Calculated properties

IrCa3NaO6 (R-3c) | r²SCAN shifted to the HSE06 gap | n_o(589 nm) 1.70 | refractive index n_c at 589 nm 1.41
PtCs5O2Se (P4/mmm) | r²SCAN+rVV10 shifted to the HSE06 gap | n_o(589 nm) 1.95 | refractive index n_c at 589 nm 2.10
CoReO4 (Cmmm) | r²SCAN+U shifted to the HSE06 gap | refractive index at 589 nm for light polarized along a 3.66 | RI at 589 nm (along b) 2.66 | refractive index n_c at 589 nm 2.85
K2Co3V2O10H2 (C2/m) | r²SCAN+U shifted to the HSE06 gap | index of refraction at 42° to the a-axis for a wavelength of 589 nm 2.01 | n(589 nm) at 41° from the b axis 2.01 | 589 nm refractive index for polarization 29° off the c-axis 2.04
WLuO4 (P2/c) | r²SCAN+U shifted to the HSE06 gap | 589 nm refractive index for polarization 12° off the c-axis 2.26 | RI at 589 nm (along b) 2.27 | index of refraction at 18° to the a-axis for a wavelength of 589 nm 2.39
ordered Hg0.5Cd0.5GeO3 (C2/c) | r²SCAN shifted to the HSE06 gap | index of refraction at 19° to the a-axis for a wavelength of 589 nm 1.89 | RI at 589 nm (along b) 1.91 | 589 nm refractive index for polarization 38° off the c-axis 2.01
MnCd2SrF8 (I-4) | r²SCAN+U shifted to the HSE06 gap | n_o(589 nm) 1.55 | refractive index n_c at 589 nm 1.56
scheelite-type sodium bismuth tungstate (I-4) | r²SCAN shifted to the HSE06 gap with spin–orbit coupling | n_o(589 nm) 2.28 | refractive index n_c at 589 nm 2.19